With HISS, we obtain for an interface-adjacent O vacancy in the Al₂O₃/In₀.₅Ga₀.₅As(001) heterostructure with a cation-terminated In₀.₅Ga₀.₅As surface (4.5 Å into the amorphous Al2O3 from interface 2, the lower cation-terminated (001) face of In0.5Ga0.5As against Al2O3, at a site bonded to 3 Al) (remark: one site in one model; one charge is only metastable; the same calculation in HSE06 missed its lab check) an ε(+1/0) − E_VBM, In₀.₅Ga₀.₅As of 2.34 eV.